Crystal  Theory  Remark  Result
amorphous As27Se47Te18S8  r²SCAN with HSE06's shift  a learned potential made the glass; this method failed a lab check: Tauc gap, between like materials  calculated optical gap E_opt from Tauc extrapolation 1.213 eV
amorphous Sb55Te40S5  r²SCAN with HSE06's shift  a learned potential made the glass; this method failed a lab check: Tauc gap, between like materials  calculated optical gap E_opt from Tauc extrapolation 0.421 eV
amorphous Si56Zr22Ge13Al9 oxide  r²SCAN with HSE06's shift  a learned potential made the glass  calculated optical gap E_opt from Tauc extrapolation 5.801 eV; refractive index at 633 nm 1.643
glassy Ge0.42Te0.3S0.28  r²SCAN with HSE06's shift  a learned potential made the glass; this method failed a lab check: Tauc gap, between like materials  calculated optical gap E_opt from Tauc extrapolation 0.647 eV
glassy Si0.38Al0.37Ca0.25Ox  r²SCAN with HSE06's shift  a learned potential made the glass  calculated optical gap E_opt from Tauc extrapolation 6.178 eV; refractive index at 633 nm 1.603
glassy Se0.38Ge0.36Sb0.26  r²SCAN with HSE06's shift  a learned potential made the glass; this method failed a lab check: Tauc gap, between like materials  calculated optical gap E_opt from Tauc extrapolation 0.535 eV
glassy silicon yttrium oxynitride (Si0.73Y0.27O1.052N0.542)  r²SCAN with HSE06's shift  a learned potential made the glass  calculated optical gap E_opt from Tauc extrapolation 4.991 eV; refractive index at 633 nm 1.836
amorphous Ta68Ge24Te8 oxide  r²SCAN with HSE06's shift  a learned potential made the glass  calculated optical gap E_opt from Tauc extrapolation 4.538 eV; refractive index at 633 nm 2.025
amorphous Ti65Nb35 oxide  r²SCAN with HSE06's shift  a learned potential made the glass  calculated optical gap E_opt from Tauc extrapolation 4.034 eV; refractive index at 633 nm 2.369
glassy Al0.5Ti0.5Ox  r²SCAN with HSE06's shift  a learned potential made the glass  calculated optical gap E_opt from Tauc extrapolation 4.129 eV; refractive index at 633 nm 2.106
amorphous Zr72Hf14Al7Ba7 oxide  r²SCAN with HSE06's shift  a learned potential made the glass  calculated optical gap E_opt from Tauc extrapolation 5.198 eV; refractive index at 633 nm 2.110
glassy Zr0.44Hf0.25Ti0.25Ta0.06Ox  r²SCAN with HSE06's shift  a learned potential made the glass  calculated optical gap E_opt from Tauc extrapolation 4.444 eV; refractive index at 633 nm 2.207
glassy Sn0.65Zn0.23Si0.12Ox  r²SCAN with HSE06's shift  a learned potential made the glass  calculated optical gap E_opt from Tauc extrapolation 2.445 eV; refractive index at 633 nm 2.004
amorphous Ge36As28Te26S10  r²SCAN with HSE06's shift  a learned potential made the glass; this method failed a lab check: Tauc gap, between like materials  calculated optical gap E_opt from Tauc extrapolation 0.475 eV
amorphous Al48Si36P16 oxide  r²SCAN with HSE06's shift  a learned potential made the glass  calculated optical gap E_opt from Tauc extrapolation 6.589 eV; refractive index at 633 nm 1.524
glassy Y0.44Zr0.36Ta0.2Ox  r²SCAN with HSE06's shift  a learned potential made the glass  calculated optical gap E_opt from Tauc extrapolation 5.003 eV; refractive index at 633 nm 2.122